r2SCAN+rVV10 predicts that NH4(H3PO4)(H2PO4) [P2_1/c] has an electron mass (at 4° from [101]) of 0.54 m_e and an electron mass (across that direction) of 0.51 m_e.

r2SCAN+rVV10 gives Ti3Sn5S12 [Pm] an electron mass (along b) of 0.47 m_e, an electron mass (at 10° from a) of 6.9 m_e and an electron mass (at 10° from the normal to the ab plane) of 14 m_e.

r2SCAN+rVV10 predicts that MgPuBr6 [P-31m] has an electron mass (along c) of 13 m_e.

r2SCAN meta-GGA gives Rb3Ca2F7 [I4/mmm] an electron mass (in the ab plane) of 0.53 m_e and an electron mass (along c) of 0.69 m_e.

r2SCAN+rVV10 predicts that RbSrVSe4 [P2_1/m] has an electron mass (along b) of 0.93 m_e, an electron mass (at 20° from a) of 2.5 m_e and an electron mass (at 20° from the normal to the ab plane) of 4.5 m_e.

r2SCAN+rVV10 predicts that C6H9Cl3N2O5Sn [P-1] has an electron mass (at 14° from a) of 1.8 m_e, an electron mass (at 14° from the normal to the ac plane) of 4.2 m_e and an electron mass (at 16° from c) of 9.5 m_e.

r2SCAN+U predicts that CsPb2CeCl8 [P2/m] has an electron mass (at 2° from [101]) of 7.1 m_e.

r2SCAN meta-GGA gives anatase HfO2 [I41/amd] an electron mass (in the ab plane) of 0.48 m_e and an electron mass (along c) of 2.0 m_e.

r2SCAN+U gives Li4CrPaO6 [C2] an electron mass (at 2° from c) of 16 m_e.

r2SCAN+U predicts that LuYCr2O8 [F222] has an electron mass (along a) of 2.4 m_e, an electron mass (along b) of 5.9 m_e and an electron mass (along c) of 6.2 m_e.

r2SCAN meta-GGA gives Mg3(BO3)(OH)2F [Pm] an electron mass (along b) of 0.70 m_e, an electron mass (at 20° from a) of 0.83 m_e and an electron mass (at 20° from the normal to the ab plane) of 0.88 m_e.

r2SCAN+rVV10 predicts that C6H20Cl2N4O4S [C2/c] has an electron mass (along b) of 1.5 m_e, an electron mass (along [101]) of 2.1 m_e and an electron mass (at 30° from c) of 3.8 m_e.

r2SCAN+rVV10 gives AgHBr3 [P-1] an electron mass (at 27° from [110]) of 2.8 m_e, an electron mass (at 21° from a) of 8.0 m_e and an electron mass (at 19° from the normal to the ab plane) of 14 m_e.

r2SCAN meta-GGA gives Ba3TaN3Cl2 [P63cm] an electron mass (in the ab plane) of 2.6 m_e and an electron mass (along c) of 0.62 m_e.

r2SCAN meta-GGA predicts that KTlSiF6 [P312] has an electron mass (in the ab plane) of 1.2 m_e and an electron mass (along c) of 0.52 m_e.

r2SCAN+U predicts that Tl2NiGeO6 [C2/m] has an electron mass (at 3° from the normal to the bc plane) of 0.23 m_e and an electron mass (across that direction) of 0.20 m_e.

r2SCAN+rVV10 predicts that CsCdPdBr6 [C2] has an electron mass (along b) of 3.0 m_e, an electron mass (at 2° from [101]) of 3.8 m_e and an electron mass (at 10° from [10−1]) of 20 m_e.

r2SCAN meta-GGA predicts that KYbP2O7·2H2O [P21/c] has an electron mass (along b) of 35 m_e and an electron mass (at 9° from the normal to the ab plane) of 48 m_e.

r2SCAN meta-GGA predicts that yttrium oxyselenide [I4/mmm] has an electron mass (in the ab plane) of 1.9 m_e.

r2SCAN meta-GGA predicts that CdPa2NpO8 [I-4m2] has an electron mass (in the ab plane) of 16 m_e and an electron mass (along c) of 4.3 m_e.

r2SCAN+rVV10 gives C8H8O6Zn [C2/c] an electron mass (along b) of 2.1 m_e and an electron mass (along a) of 5.4 m_e.

r2SCAN+rVV10 predicts that As5Te7I [Cm] has an electron mass (along b) of 0.12 m_e, an electron mass (at 8° from c) of 0.30 m_e and an electron mass (at 8° from the normal to the bc plane) of 0.71 m_e.

r2SCAN meta-GGA gives Na2SrSn3O8 [R3m] an electron mass (in the ab plane) of 0.32 m_e and an electron mass (along c) of 0.46 m_e.

r2SCAN+U predicts that Co3OF5 [P-1] has an electron mass (at 17° from [1−10]) of 4.0 m_e, an electron mass (at 10° from c) of 11 m_e and an electron mass (at 20° from [110]) of 26 m_e.

r2SCAN meta-GGA gives Ag4O2N2S [Pna2_1] an electron mass (along b) of 0.45 m_e, an electron mass (along a) of 0.63 m_e and an electron mass (along c) of 0.67 m_e.

r2SCAN meta-GGA predicts that RaPtCm2O5 [P4/mbm] has an electron mass (in the ab plane) of 5.2 m_e and an electron mass (along c) of 13 m_e.

r2SCAN+rVV10 gives Rb3Y2SbTe6 [C2/m] an electron mass (at 5° from the normal to the ab plane) of 0.90 m_e, an electron mass (at 5° from a) of 1.7 m_e and an electron mass (along b) of 2.5 m_e.

r2SCAN+rVV10 predicts that C26H34Ag2N10O6 [P-1] has an electron mass (at 9° from a) of 2.8 m_e and an electron mass (at 13° from c) of 29 m_e.

r2SCAN meta-GGA predicts that MnS [Amm2] has an electron mass (along a) of 0.57 m_e, an electron mass (along c) of 1.3 m_e and an electron mass (along b) of 1.6 m_e.

r2SCAN meta-GGA predicts that Na2GeTeO6 [P-31c] has an electron mass (in the ab plane) of 0.41 m_e and an electron mass (along c) of 0.70 m_e.

r2SCAN+U+rVV10 gives CuFeCl5 [P-1] an electron mass (at 28° from [111]) of 0.85 m_e, an electron mass (at 4° from c) of 1.9 m_e and an electron mass (at 5° from [1−10]) of 38 m_e.

r2SCAN+U predicts that Mg2CrWO6 [P1] has an electron mass (at 20° from [01−1]) of 1.5 m_e, an electron mass (at 22° from [1−1−1]) of 8.1 m_e and an electron mass (at 22° from the normal to the bc plane) of 12 m_e.